Simulation summary

Formula & Case & Theory & Remark & Co-adsorption energy of both molecules before reaction (negative if bound) [eV] \\
\hline
a-SiO$_{2}$ with 4.1 surface OH sites per nm² & etch step (*O)3SiF + HF(g) + iPrOH(g) → (*O)2SiF2 + *OH + CH3(CH(CH3)(OH))(g) (HF breaking the Si-O back bond, with iPrOH as the proton's relay), central Si with r(Si–F) = 1.58 Å and r(Si–O) = 1.60, 1.61, 1.63 Å before reaction, scissile bond 1.61 Å, A$_{cell}$ = 1.45 nm² & r²SCAN+rVV10 & not checked against measurements; one patch of a glass that a learned potential made; one site of one small amorphous model; the reference surface relaxed to a lower form; the surface is metastable, as it has a lower form & -1.54 \\